crystal & symmetry & case & method & remark & result \\
\hline
YAG (Y3Al5O12) & Ia-3d & P on Al's site, on the 24d site with 4 O neighbours at a mean 1.77 Å & r2SCAN with HSE06 band edges & a further charge may be stable & highest stable charge 2 e; lowest stable charge 0.00 e \\
a-SiO2 (4.1 Si-CH3/nm²) & - & O atom (in O2; bonded to O, and to C of the surface) of reacted O2 (turned into CH3O2 (with CH3 from the slab, on Si)), 0.69 nm⁻² coverage & r2SCAN on r2SCAN+rVV10 geometries & one small patch, and a learned potential made the glass; other products may be lower & Bader charge of O (ground state) -0.60 e \\
the gas-phase reaction IrCl(cod) + NH3 → Ir(NH2)(cod) + HCl & - & cod: 1,5-cyclooctadiene & r2SCAN-D4//PBE0-D3(BJ) & not checked against measurements; a species has a lower, rearranged form & reaction enthalpy at 298 K 112.5 kJ/mol \\
interstitial H at the Σ11 (113)[1-10] symmetric tilt grain boundary in fluorite NiSi2 & - & one solute atom per 0.72 nm² & RPBE & not checked against measurements & Rice-Wang change in the work of separation per solute atom (negative if embrittling) (solute left where the cleavage finds it) -0.25 eV \\
amorphous indium gallium zinc oxide with an atomic ratio of In:Ga:Zn = 3:1:2 & - & O atom (bonded to 1 In, 1 Ga and 1 Zn; 3.17 Å from the defect) at an O vacancy (charge +2; the missing O was bonded to 3 In and 1 Zn; nearest metals In at 2.4 Å, In at 2.5 Å, In at 2.6 Å, Zn at 2.8 Å and In at 3.5 Å) & r2SCAN & such values missed their lab check; a learned potential made the glass & quadrupole coupling C_Q of ¹⁷O -3.39 MHz; field-gradient asymmetry η 0.74 \\
monoclinic zirconium dioxide & - & H interstitial defect, charge 0, spin 1/2, about C1 symmetry, nucleus: Zr with 7 O at 2.13 to 2.26 Å and 1 H at 2.36 Å, with the most spin & PBEsol on HSE06 geometries & this charge is never the stable one & net spin on the atom (in its Voronoi cell) 0.263 electrons \\
missing oxygen atom in the amorphous InGaZnO4 network & - & average of 4 sites, O surrounded by 2 In + 1 Ga, Fermi level set to the CBM, referenced to ½O2 & HSE06 & a learned potential made the glass; not checked against measurements & formation energy (charge +2) 3.52 eV \\
perovskite cell of 8 BaZrO3 units with 2 of its barium atoms replaced by calcium & - & orthorhombic Pmm2, single special quasirandom structure, stress-free, pseudocubic axes a ≤ b ≤ c & PBEsol & not checked against measurements; the perovskite cell's tilts and polarity may come from its cation order; includes local shifts around the defects & mean polar displacement of Zr along a 0.000 Å; mean polar displacement of Zr along b 0.000 Å; mean polar displacement of Zr along c 0.039 Å \\
wz-AlN:Ca,Si with 8.33% Ca and 8.33% Si as percentages of all cation sites & - & biaxially strained (-3%) (0001) film, single Al40Ca4Si4N48 SQS, coherent polarization reversal through the layered hexagonal phase & HSE06 on r2SCAN+rVV10 geometries & - & theoretical band gap (at the transition state) 3.58 eV \\
indium arsenide & - & substitutional Sb on the As site, zero net charge & r2SCAN & - & distance from Sb to In (the 4 nearest In) 2.79 Å \\
bulk Mo & Im-3m & etch reaction Mo(s) + 2 Hhfac(g) → Mo(hfac)2(g) + H2(g) & RPBE//r2SCAN+rVV10 & only r2SCAN+rVV10 has a lab check's verdict; another spin state is close in energy & overall reaction energy per atom removed 1.35 eV \\
the gas-phase reaction GaH2(OMe) → GaH(OMe) + H & - & - & ωB97M-V//PBE0-D3(BJ) & not checked against measurements & bond dissociation enthalpy at 298 K 332.6 kJ/mol; Gibbs energy of reaction at 298 K and 1 bar 297 kJ/mol; Gibbs energy of reaction at 500 K and 1 bar 273 kJ/mol; Gibbs energy of reaction at 700 K and 1 bar 248 kJ/mol \\